First-principles data

According to r2SCAN meta-GGA, the PrRe2SiC (001) surface in No. 63 has a work function Φ of 2.90 eV.
At the r2SCAN meta-GGA level, the (10-12) surface of Mn4FeGe3 in P-31m shows a work function Φ of 4.39 eV.
At the DFT (PBEsol) level, the PaSn4 (001) surface in No. 123 shows a work function Φ of 4.44 eV.
According to r2SCAN meta-GGA, the CaNiCuP2 (112) surface in No. 119 (spin-restricted) has a work function Φ of 3.93 eV.
According to r2SCAN+rVV10, the ThSnN (101) surface in No. 129 has a work function Φ of 3.65 eV.
At the r2SCAN meta-GGA level, the full-Heusler Co2FeSn (100) surface shows a work function Φ of 4.34 eV.
At the r2SCAN meta-GGA level, the Ca2TlIn (321) surface in No. 225 shows a work function Φ of 3.22 eV.
At the DFT (PBEsol) level, the A15 Mo3Ge (210) surface shows a work function Φ of 4.48 eV.
At the r2SCAN meta-GGA level, the (001) surface of PbSc3Te6 in C2/m shows a work function Φ of 4.82 eV.
According to r2SCAN meta-GGA, the (112) surface of MgPdSn in Pnma has a work function Φ of 4.24 eV.
At the r2SCAN meta-GGA level, the Mo4ReSi3 (112) surface in No. 140 shows a work function Φ of 4.43 eV.
According to r2SCAN meta-GGA, the PaRu3B (310) surface in No. 221 has a work function Φ of 4.12 eV.
At the r2SCAN meta-GGA level, the Zr2V2C3 (101) surface in No. 12 shows a work function Φ of 3.70 eV.
At the r2SCAN meta-GGA level, the L11 PtCu (01-12) surface in No. 166 shows a work function Φ of 5.31 eV.
According to r2SCAN meta-GGA, the Ta4CN (111) surface in No. 12 has a work function Φ of 4.04 eV.
According to r2SCAN+D4, the (10-13) surface of Y2TaC2 in P-3m1 has a work function Φ of 2.84 eV.
At the r2SCAN meta-GGA level, the Ti2WRe5 (11-20) surface in No. 166 shows a work function Φ of 4.88 eV.
According to r2SCAN meta-GGA, the Cu2SCl (100) surface in No. 115 has a work function Φ of 5.78 eV.
According to r2SCAN meta-GGA, the Cu3Al (0001) surface in No. 194 has a work function Φ of 4.89 eV.
At the r2SCAN meta-GGA level, the PtSi2 (101) surface in No. 58 shows a work function Φ of 4.70 eV.
According to r2SCAN meta-GGA, the (211) surface of Zr6In2N in Fm-3m has a work function Φ of 3.70 eV.
According to r2SCAN meta-GGA, the MoTc2C2 (20-21) surface in No. 194 has a work function Φ of 4.77 eV.
According to r2SCAN meta-GGA, the ZrOsSb (100) surface in No. 216 has a work function Φ of 3.70 eV.
According to r2SCAN+rVV10, the YI2 (100) surface in No. 139 has a work function Φ of 3.89 eV.